DFT-r2SCAN gives W5Al2C3 (R-3m) (at 5 GPa) a lattice constant a of 3.002 Å, a lattice constant c of 48.16 Å, a density of 13.37 g/cm³, a mean distance to the nearest neighbour of 2.241 Å, a shortest distance from W to its first shell of neighbours of 2.095 Å and a longest distance from W to its first shell of neighbours of 2.171 Å.
DFT-PBEsol predicts that Y3Au2Pd3 (P-62m) has a density of states within about 0.2 eV of the Fermi level of 0.425 states/eV per atom.
DFT-PBEsol gives Ni8CuAu3 (P-6m2) a density of states within about 0.4 eV of the Fermi level of 1.722 states/eV per atom, a spin polarisation near the Fermi level of -42.64 % and a largest spin moment on one atom of 0.443 μB.
HISS predicts that Zr8W (I4/mmm) has a density of states within about 0.2 eV of the Fermi level of 1.291 states/eV per atom.
DFT-HSE06 gives CaHfN2 (R-3m) (R-3m configuration) a computed band gap of 1.49 eV.
PBEsol+DMFT gives FeCo4Ga (C2/m) a largest lasting moment of a d shell in the paramagnet of 2.310 μB and a largest instantaneous moment of a d shell of 2.609 μB.
TASK predicts that Cs2BaCd2Te4 (C2/m) has a computed band gap of 2.49 eV.
WC gives NbB4 (Immm) a computed band gap of 0.00 eV.
DFT-PBEsol predicts that PuCoC2 (Amm2) (+1.5% biaxial strain in the (001) plane) (remark: without LO-TO splitting) has a highest zone-center phonon of 1206 cm-1.
SevenNet-0 (machine-learned potential) predicts that Pd3Cu2In2 (R-3m) ((0001) plane strained biaxially by -0.5%) has an energy relative to the unstrained cell of 0.568 meV/atom and a mean in-plane stress, positive in tension of -1.103 GPa.
DFT-PBEsol gives YSc2Al2N5 (I4/mmm) a formation energy of -1.51 eV/atom.
GFN1-xTB (tight binding) predicts that Ag7Al (Pmmm) (remark: doubtful: it relaxed to a cell whose proportions differ from the given one's by over 8%) has a shear modulus (Hill average) of 21.02 GPa, a Young's modulus (Hill average) of 58.98 GPa, a Poisson's ratio (Hill average) of 0.403, a longitudinal speed of sound in a polycrystal of 3.842 km/s, a transverse speed of sound in a polycrystal of 1.547 km/s and an elastic Debye temperature of 197.3 K.
SevenNet-0 (machine-learned potential) predicts that VMoPd8 (P4/m) has a bulk modulus of 177 GPa.
DFT-r2SCAN gives Y2CoNi4Si3 (P-4m2) (+1% strain applied along the [100] axis) a density of states within about 0.2 eV of the Fermi level of 0.631 states/eV per atom, a spin polarisation near the Fermi level of -10.90 %, a largest spin moment on one atom of 1.939 μB, an energy relative to the unstrained cell of 0.841 meV/atom and a uniaxial stress, positive in tension of 1.906 GPa.
SevenNet-l3i5 (machine-learned potential) gives Ir3PdCu2 (P4mm) a volume of 14.0 Å³/atom.
rVV10 predicts that C10H12As2O4 (P-1) has a formation energy of -0.27 eV/atom.